Calculated properties

Q: What does r2SCAN+rVV10 with HSE06 band edges give for As-site Si (SiAs) in monoclinic As2Te3 (4i Wyckoff site, 6 Te neighbours, mean distance 2.87 Å) (remark: a charge may not be stable; such peaks were too low in GaN; this method missed its lab check on levels)?
A: The emission peak if radiative (hole capture at charge -1) is 0.40 eV.

Q: What does r2SCAN with HSE06 band edges give for Bi on C's site in C (Fd-3m) (remark: not converged with the cell's size; such peaks were too low in GaN; this method missed its lab check on levels)?
A: The emission peak if radiative (hole capture at charge 0) is 4.18 eV.

Q: What does r2SCAN with HSE06 band edges give for Si-site As (AsSi) in zircon-type HfSiO4 (remark: such peaks were too low in GaN; this method missed its lab check on levels)?
A: The emission peak if radiative (hole capture at charge -1) is 2.66 eV.

Task: estimate the r2SCAN with HSE06 band edges result for interstitial Zn (Zn(i)) in C-type Dy2O3 (remark: a lower state may be missing; such peaks were too low in GaN).
Answer: emission peak if radiative (hole capture at charge 0) 2.65 eV

Task: estimate the r2SCAN with HSE06 band edges result for Al-site Ta (TaAl) in Al3YN4 (Cm) (ordered-alloy cell, site 2a, N coordination number 4, mean interatomic distance to these N atoms 1.95 Å) (remark: such peaks were too low in GaN).
Answer: emission peak if radiative (hole capture at charge +1) 2.01 eV

Task: estimate the r2SCAN with HSE06 band edges result for interstitial P (P(i)) in ZrHfO4 (P-1) (ordered phase of the alloy) (remark: a lower state may be missing; such peaks were too low in GaN).
Answer: emission peak if radiative (hole capture at charge -3) 2.88 eV

Task: estimate the r2SCAN with HSE06 band edges result for Hf-site Ti (TiHf) in polar orthorhombic HfO2 (Pca21) (remark: such peaks were too low in GaN; this method missed its lab check on levels).
Answer: emission peak if radiative (hole capture at charge -1) 3.03 eV

Task: estimate the r2SCAN with HSE06 band edges result for interstitial Ti in zinc-blende GaP (F-43m) (remark: a lower state may be missing; such peaks were too low in GaN).
Answer: emission peak if radiative (electron capture at charge +2) 1.53 eV